{"compound": "neutral aqueous hydrolysis of Si(OH)2F–OSiH3 (a cluster mimicking SiO2) at the Si–O bond", "system": "+6 explicit H2O, pure H2O, associative", "method": "ωB97M-V/SMD//B3LYP-D4", "remark": "this method missed its lab check", "gas-phase ΔE_el part of the activation Gibbs energy at 25 °C [kJ mol⁻¹]": -22.7, "continuum solvation contribution to the Gibbs energy of activation at 25 °C [kJ mol⁻¹]": 1.8, "zero-point energy contribution to the Gibbs free energy of activation at 25 °C [kJ mol⁻¹]": 13.7, "thermal correction to ΔH‡ at 25 °C (ZPE not included) [kJ mol⁻¹]": -5.1, "entropic contribution (−TΔS‡) to the Gibbs free energy of activation at 25 °C [kJ mol⁻¹]": 60.3}
{"compound": "zirconium boride (ZrB2)", "space_group": "P6/mmm", "system": "Si(Zr)", "method": "optB86b-vdW on r2SCAN geometries", "remark": "not checked against measurements; may not be converged with the cell's size", "heat of solution of silicon (references: bulk Si and bulk Zr) [eV]": 6.03}
{"compound": "SiHCl2–Cl bond-breaking step SiHCl3* → SiHCl2* + Cl* on Si-terminated Mo3Si(110) with 3.0 CO nm⁻² preadsorbed", "system": "supercell area of 1.35 nm²", "method": "harmonic transition-state theory on RPBE//rev-vdW-DF2", "remark": "DFT didn't follow the whole path; the reactant is unbound in this method, so this means little", "log10 k_f(200 °C) in s⁻¹": 9.3, "log10 k_f(300 °C) in s⁻¹": 9.7, "log10 k_f(400 °C) in s⁻¹": 10.1}
{"compound": "H3O⁺-assisted cleavage of the Si–O bond by HF in water for the Si(GeH3)3-OH cluster model of SiGe", "system": "with 3 extra water molecules treated explicitly, 1 mol L⁻¹ preassembled etchant, via an associative pathway", "method": "PBE0-D3(BJ)/SMD//B3LYP-D4", "remark": "this method missed its lab check", "complexation free energy at 25 °C (reactant complex minus separated reactants) [kJ mol⁻¹]": 13.8, "G_rel of the Si–F bond-forming, H-transfer transition state TS1 (25 °C, zero at separated reactants) [kJ mol⁻¹]": 45.2, "ΔG of the adduct intermediate with respect to the separate reactants at 25 °C [kJ mol⁻¹]": 42.6, "ΔG_PC relative to isolated reactants (T = 25 °C) [kJ mol⁻¹]": 10.0}
{"compound": "clean Ag(111)", "system": "reaction H2O → OH* + H* (dissociative adsorption), 1.15 nm² supercell", "method": "transition-state theory on r2SCAN+rVV10", "remark": "this method missed its lab check on barriers", "log₁₀ of the first-order rate constant for reaction from the adsorbed state, in s⁻¹, at 300 °C": -1.0, "log₁₀ of the first-order rate constant for reaction from the adsorbed state, in s⁻¹, at 400 °C": 0.9}
{"compound": "cubic gallium monophosphide", "system": "(V(P) + H(i)) complex, charge +1, spin 1/2, about Cs symmetry, nucleus: P with 4 Ga at 2.34 to 2.36 Å, 2.34 Å from the atom with the most spin", "method": "DD-PBE0 on HSE06 geometries", "remark": "this charge is never the stable one", "Voronoi spin population of the atom [electrons]": 0.065}
{"compound": "ordered In0.5Al0.5P", "space_group": "P-4m2", "system": "Ir(Al)", "method": "r2SCAN meta-GGA", "remark": "this charge state isn't settled", "Bader charge on Ir for defect charge state q = 0 [e]": -0.15, "Bader charge on Ir for defect charge state q = -1 [e]": -0.19, "Bader charge on Ir for defect charge state q = -2 [e]": -0.28}
{"compound": "amorphous indium gallium oxide with an atomic In:Ga ratio of 1:1", "system": "O atom (bonded to 1 In and 2 Ga; 3.12 Å from the defect) at an O vacancy with one H 2.4 Å away (charge -1; as H on metal; the missing O was bonded to 1 In and 2 Ga; the metals nearest to the vacant site are Ga at 1.3 Å, In at 1.9 Å, Ga at 2.2 Å, Ga at 3.6 Å and In at 3.6 Å)", "method": "LAK on r2SCAN geometries", "remark": "such values missed their lab check; a learned potential made the glass; metals trap two of the electrons, and in HSE06 such forms are almost never as stable as charge +1", "¹⁷O quadrupolar coupling constant C_Q [MHz]": 4.85}
{"compound": "Mn substituting for Si at the Σ9 (221)[1-10] symmetric tilt grain boundary in fluorite CoSi2", "system": "one solute atom per 1.27 nm²", "method": "r2SCAN meta-GGA", "remark": "not checked against measurements", "change in ideal work of separation per segregant atom, Rice-Wang thermodynamic model, segregant at its most favourable site on either fracture surface (negative if embrittling) [eV]": -0.04, "change in the Griffith work of interfacial separation due to the solute (most stable site on either fracture surface) [J/m²]": -0.01, "surface segregation energy from a substitutional site in bulk CoSi2, solute at its most stable site on either fracture surface (negative if bound) [eV]": -0.81}
{"compound": "amorphous Ga-Zn oxide (Ga:Zn = 1:1)", "system": "Ga atom (bonded to 5 O; to 4 O without the defect; 2.68 Å from the defect) at an O vacancy (charge +2; the missing O was bonded to 1 Ga and 2 Zn; nearest metals Zn at 1.9 Å, Ga at 2.4 Å, Zn at 2.4 Å, Ga at 2.7 Å and Zn at 2.8 Å)", "method": "r2SCAN meta-GGA", "remark": "not checked against measurements; a learned potential made the glass; without the cell's charged background, about 0.2 eV higher per unit of positive charge; with the core hole its sign may differ", "initial-state Ga 1s core-level shift (CLS) from the mean Ga binding energy in the defect-free film [eV]": 0.38, "Ga 1s binding energy shift without final-state effects, relative to the same atom in the absence of the defect [eV]": 0.56}
{"compound": "amorphous In-Ga-Zn oxide (In:Ga:Zn = 3:1:1)", "system": "O atom (bonded to 3 In and 1 Zn at 1.92 to 2.28 Å), defect-free, quenched sample 6", "method": "r2SCAN meta-GGA", "remark": "such values missed their lab check; a learned potential made the glass", "¹⁷O quadrupolar coupling constant C_Q [MHz]": -1.08, "quadrupolar asymmetry parameter η_Q": 0.83}
{"compound": "β-trisilicon tetranitride", "system": "(Si(N) + Si(N)) complex, charge -1, spin 1/2, on the N site with 3 Si at a mean 1.73 Å and the N site with 3 Si at a mean 1.73 Å, about C1 symmetry, nucleus: Si with 4 N at 1.73 to 1.74 Å, 5.29 Å from the atom with the most spin", "method": "r2SCAN on HSE06 geometries", "remark": "this charge is never the stable one; the isotropic part lacks core polarization", "isotropic part of the ²⁹Si hyperfine tensor [MHz]": -33.2, "silicon-29 dipolar hyperfine coupling constant (A∥ − A_iso)/2 [MHz]": -1.78}